{"formula": "HfSiO4", "sg": "F-43m", "xc": "GGA-PBE", "one-third of the trace of the high-frequency dielectric tensor": 2.219, "measured": "HfSiO4 (phase not stated): electronic permittivity = 3.8"}
{"formula": "CaGa3H3Sn3Sr2", "sg": "#146", "xc": "GGA-PBEsol", "remark": "doubtful", "one-third of the trace of the high-frequency dielectric tensor": 17.64, "mean long-wavelength refractive index": 4.200}
{"formula": "α-quartz BeF2", "xc": "GGA-PBEsol", "one-third of the trace of the high-frequency dielectric tensor": 1.783, "mean long-wavelength refractive index": 1.335, "signed birefringence (n_ε − n_ω)": 0.003, "measured": "BeF2 (amorphous, glass): refractive index = 1.27 (at 589 nm)"}
{"formula": "AsS3Tl3", "sg": "#160", "xc": "GGA-PBEsol", "remark": "doubtful", "one-third of the trace of the high-frequency dielectric tensor": 11.38, "mean long-wavelength refractive index": 3.373}